Compound  Symmetry  System  Functional  Result
Ca₃WO₆  #148  Ta_W defect (site 1 of 2), sublattice concentration 1/4  SCAN+rVV10  total spin moment ms of the cell 1 μB; max. atomic spin moment ms 0.089 μB
ScAlTe₃  #148  -  WC  atomic volume 27.6 Å3/atom
ZnP₂O₄H₄  #51  neutral Va_H defect (site 1 of 2), 44 atoms/cell  r2SCAN+D3(BJ)  average displacement of first-nearest-neighbor atoms away from the defect site 0.030 Å; maximum displacement of a host atom from its unrelaxed position 0.166 Å
In₂AsSb  #122  -  CAM-B3LYP  atomic volume 31.3 Å3/atom